When C$_8$H$_7$CuIN$_3$ (P$\bar{1}$) is calculated with r²SCAN+rVV10, the elastic stiffness constant C$_{24}$ is -0.5 GPa, the elastic stiffness constant C$_{25}$ is 2.0 GPa, the elastic stiffness constant C$_{26}$ is -2.3 GPa, the elastic stiffness constant C$_{34}$ is 1.6 GPa, the elastic stiffness constant C$_{35}$ is 0.9 GPa and the elastic stiffness constant C$_{36}$ is 4.6 GPa.